Computed values

Compound & Symmetry & Method & Remark & Excess enthalpy over a mechanical mixture of R3m Cd$_{2}$SeTe and R3m Cd$_{2}$STe [meV/atom] \\
\hline
ordered CdSe$_{0.125}$S$_{0.375}$Te$_{0.5}$ & Pm, No. 6 & MS1 & doubtful: it includes the strain energy of another functional's geometry & 0.488 \\